Simulation summary

| Formula | Space group | Case | Functional | Remark | Result |
|---|---|---|---|---|---|
| Sn2Si7C | P1, #1 | (001) in-plane biaxial strain of +2.4% | DFT-PBEsol | doubtful: it relaxed to a cell whose proportions differ from the given one's by over 8% | energy relative to the unstrained structure 11.59 meV/atom; average in-plane stress (tensile positive) 3.847 GPa |
| SrMn2BiO6 | I4mm, #107 | uniaxially strained by -1.2% along [100] | MACE-MPA-0 (machine-learned potential) | - | energy relative to the unstrained structure 1.040 meV/atom; σ (uniaxial, tension positive) -2.301 GPa |
| MgH2MoO5 | P-1, #2 | uniaxially strained by -1% along [001] | MACE-MPA-0+D3(BJ) (machine-learned potential) | - | energy relative to the unstrained structure 0.310 meV/atom; σ (uniaxial, tension positive) -0.821 GPa |
| Ni4SiGe3 | Pm | +2% biaxial strain in the (001) plane | PET-MAD-S 1.6 (machine-learned potential) | - | energy relative to the unstrained structure 6.139 meV/atom; average in-plane stress (tensile positive) 3.652 GPa |
| Sr2HfTiO6 | Fm-3m | +2% biaxial strain in the (001) plane, other dimensions held | PET-OMAD-S (machine-learned potential) | - | energy relative to the unstrained structure 12.53 meV/atom; average in-plane stress (tensile positive) 7.490 GPa |
| In2GeSiO7 | Cm, #8 | (001) in-plane biaxial strain of -1% | SevenNet-0 (machine-learned potential) | - | energy relative to the unstrained structure 1.297 meV/atom; average in-plane stress (tensile positive) -1.601 GPa |
| pyrochlore gadolinium stannate | - | (001) in-plane biaxial strain of -1.5% | PET-OMat-S (machine-learned potential) | - | energy relative to the unstrained structure 6.158 meV/atom; average in-plane stress (tensile positive) -4.970 GPa |
| ZnCdTe2 | P-4m2 | +3.6% biaxial strain in the (001) plane, other dimensions held | PBEsol+D3(BJ)+U | - | energy relative to the unstrained structure 23.50 meV/atom; average in-plane stress (tensile positive) 3.273 GPa |